Computed values

Task: estimate the r²SCAN with HSE06 band edges result for a B interstitial defect in bixbyite In₂O₃ (growth conditions chosen to minimise the dopant's formation energy, B chemical potential -2.19 eV referenced to the element) (remark: a lower state may be missing; an unsure finite-size correction; not checked against measurements).
Answer: formation energy in the +3 charge state with the Fermi level at the valence band maximum -6.06 eV and formation energy with the Fermi level at midgap -2.15 eV

Q: What does rev-vdW-DF2//r²SCAN+rVV10 give for tetrahydrofuran adsorbed on α-cristobalite SiO2(101) with 4.9 single silanols per nm² (not dissociated, surface concentration 0.61E14 cm-2) (remark: the same calculation in r2SCAN+rVV10 missed its lab check)?
A: The adsorption energy, defined as E(adsorbate/surface) − E(surface) − E(free adsorbate) is -0.77 eV.

Task: estimate the r2SCAN result for a N substitutional on O paired with a N substitutional on O in baddeleyite-type HfO₂ (defect charge +3, O site with CN = 3, C1 point symmetry).
Answer: length of the defect's N-N bond 1.177 Å and total spin magnetic moment 1 Bohr magnetons

Task: estimate the HSE06 (partly with r²SCAN force constants) + T-matrix and Boltzmann transport result for a Fe interstitial defect in c-Si (charge state +1, 3 unpaired electrons, free-carrier scattering neglected, defect concentration 1 × 10²⁰ cm⁻³) (remark: the same calculation in r2SCAN missed its lab check on dopants that give free carriers; leaves out scattering by the defect's spin or reorientation; rough, as its electronic state depends on the k-points).
Answer: κ_L (300 K, massless defect, IFC perturbation only) 120 W/m·K

Q: What does LAK on r²SCAN geometries give for an In atom (bonded to 5 O; to 6 O without the defect; 2.87 Å from the defect) at interstitial H (charge -1; as a hydroxyl; nearest metals In at 2.3 Å, Zn at 2.5 Å, In at 2.6 Å, Zn at 2.8 Å and In at 2.9 Å) in amorphous multicomponent oxide with In, Ga and Zn cations in a mole ratio of 4:2:3 (remark: such values missed their lab check, which had only other elements; a learned potential made the glass; metals trap two of the electrons, and in HSE06 such forms are almost never as stable as charge +1; includes a lasting rearrangement of the glass)?
A: The ¹¹⁵In nuclear quadrupole coupling constant (C_Q) is 147 MHz.

Task: estimate the r2SCAN result for an O atom (bonded to 2 In and 1 Zn; to 2 In and 2 Zn without the defect; 1.92 Å from the defect) at interstitial H (charge +1; as a hydroxyl; nearest metals Zn at 2.6 Å, Zn at 2.6 Å, In at 2.8 Å, In at 2.9 Å and Ga at 3.2 Å) in amorphous InGaZnO4 of low density (5.24 g/cm³) (remark: not checked against measurements; a learned potential made the glass; without the cell's charged background, about 0.2 eV higher per unit of positive charge; with the core hole its sign may differ).
Answer: initial-state ΔBE(O 1s) vs. the O mean in the defect-free film -0.76 eV and initial-state chemical shift of the O 1s XPS binding energy from the same atom's defect-free value -0.31 eV

Q: What does transition-state theory on rev-vdW-DF2//r²SCAN+rVV10 give for the reaction [C5H7O2]* + Mo(C6H6)2 → [C5H7O2]Mo(C6H6)* + C6H6 at a full inhibitor layer of acetylacetone (enol) (bound by Hacac → C5H7O2* + ½ H2; 3.4 per nm²), less one molecule per cell, on bare TiN(100) (1.78 nm² cell, gas at 10 Pa) (remark: not checked against measurements; from a constrained structure, not a true saddle; its electronic state is in doubt; the top may be a constrained point on the way into the layer; with estimated vibrations)?
A: The Arrhenius activation energy for reaction from the adsorbed state (250 °C) is 1.71 eV and the log10 of the rate constant from the adsorbed state in s⁻¹ at 250 °C is -3.8.

Q: What does harmonic transition-state theory on rev-vdW-DF2 give for the elementary step C₂H₂* → 2CH* on the Ir(111) surface (remark: this method missed its lab check on barriers)?
A: The base-10 logarithm of the forward reaction rate constant in s⁻¹ at 200 °C is 6.7, the base-10 logarithm of the forward reaction rate constant in s⁻¹ at 300 °C is 7.7, the base-10 logarithm of the forward reaction rate constant in s⁻¹ at 400 °C is 8.5, the log₁₀(k_−1/s⁻¹), reverse step, per site with θ = 1 for each reacting adsorbate, T = 300 °C is 1.8 and the log10 of the reaction probability per incident gas molecule at 300 °C is 0.0.